Al2AsGa2In2Sb5 (space group P1) by evGW@r2SCAN → calculated electronic band gap 0.98 eV
Al3NiW2 (space group R-3m) by LDA → atomic volume 13.3 Å³ per atom